First-principles data

Formula & Symmetry & Functional & Remark & Result \\
\hline
ordered Sn0.2Ge0.8 & R3m & HSE & doubtful: it includes the strain energy of another functional's geometry & formation energy per atom 0.05 eV per atom \\
FrRb3I4 & Cmmm & r²SCAN & - & lowest ω_opt(Γ) (< 0 if imaginary) 21.29 cm⁻¹; direction-averaged optical dielectric constant 2.658; long-wavelength index of refraction (isotropic average) 1.631 \\